DFT results

Task: estimate the r2SCAN meta-GGA result for the (310) surface plane of Sc₅CN₄ [I4/m].
Answer: vacuum work function 4.18 eV

Task: estimate the r2SCAN meta-GGA result for FeIrO₄ [P2/c].
Answer: B0 187 GPa

Q: What does r2SCAN meta-GGA give for Ti₃WMo₂B₄ [Amm2]?
A: The mass density is 8.22 g cm⁻³, the energy above the convex hull of competing phases is 8 meV atom⁻¹, the cohesive energy (E_coh) is 6.51 eV/atom and the Fermi-level density of states is 0.26 per eV per atom.

Q: What does r²SCAN+rVV10 give for Sc5SnTe5 [C2/m]?
A: The atomic volume is 27.1 Å³ per atom.

Task: estimate the r2SCAN meta-GGA result for SrAg2Bi2 [P4/nmm].
Answer: mass density 8.43 g cm⁻³, energy above the convex hull of competing phases 55 meV atom⁻¹, cohesive energy (E_coh) 2.80 eV/atom and Fermi-level density of states 0.27 per eV per atom

Q: What does r²SCAN, with independent particles give for Mn [Im-3m]?
A: The thin-film extinction coefficient (k) at λ = 248 nm is 2.95 and the n_film(248 nm) is 1.92.

Task: estimate the r²SCAN+rVV10 result for InGe2Sb [I-42d].
Answer: mass density 5.51 g cm⁻³, energy above the convex hull of competing phases 177 meV atom⁻¹, cohesive energy (E_coh) 3.31 eV/atom and Fermi-level density of states 0.01 per eV per atom

Task: estimate the r2SCAN meta-GGA result for Hf₃Co₈Ga [R3m].
Answer: B0 178 GPa

Q: What does r2SCAN meta-GGA give for GaAl3N4 [Cm]?
A: The mass density is 4.03 g cm⁻³, the energy above the convex hull of competing phases is 5 meV atom⁻¹ and the cohesive energy (E_coh) is 5.48 eV/atom.

Q: What does r2SCAN meta-GGA give for YMnGaO₅ [Pbam]?
A: The maximum local magnetic moment is 2.49 Bohr magnetons, the magnetic polarization J is 0.00 T and the energy gain of the FM state over the most stable alternative spin configuration is -1 meV per magnetic atom.

Task: estimate the r²SCAN, from the optical spectrum result for CuAu-I-type platinum manganese.
Answer: plasma frequency of the Drude term 2.63 eV

Q: What does HSE06 hybrid DFT give for ordered Mg₀.₇₅Zn₀.₂₅Te [P-43m]?
A: The calculated band gap is 2.77 eV.

Task: estimate the r2SCAN meta-GGA result for Co2TiSi [Fm-3m].
Answer: inverse absorption coefficient α⁻¹ at 30.4 nm from time-dependent density functional theory 10.2 nm, inverse absorption coefficient α⁻¹ at 58.4 nm from time-dependent density functional theory 11.0 nm, TDDFT reflectance at 30.4 nm 1.8 % and TDDFT reflectance at 58.4 nm 15.8 %

Task: estimate the r2SCAN meta-GGA result for the (102) surface plane of Tb₂Mg [I4/mmm].
Answer: vacuum work function 3.32 eV

Task: estimate the isotropic Eliashberg theory in r²SCAN result for Sr₂Ag₅Ga₅ [Pmmm].
Answer: superconducting Tc within the isotropic approximation to Eliashberg theory 2.2 K

Task: estimate the r2SCAN meta-GGA result for MnSn₄ [I4/mmm].
Answer: mass density 6.87 g cm⁻³, energy above the convex hull of competing phases 68 meV atom⁻¹, cohesive energy (E_coh) 3.17 eV/atom and Fermi-level density of states 0.41 per eV per atom